crystal	system	theory	remark	change in the mean binding-energy difference O 1s less In 3d (relative to crystalline In2O3) [eV]	change in the mean binding-energy difference O 1s less Ga 2p (relative to crystalline β-Ga2O3) [eV]	change in the mean binding-energy difference O 1s less Zn 2p (relative to crystalline ZnO) [eV]
non-crystalline InGaZnO4 formed by cooling at 3 kelvin per picosecond	defect-free quenched configuration #5	HSE06 ΔSCF on r2SCAN geometries	such values missed their lab check; a learned potential made the glass	0.16	-0.24	-0.11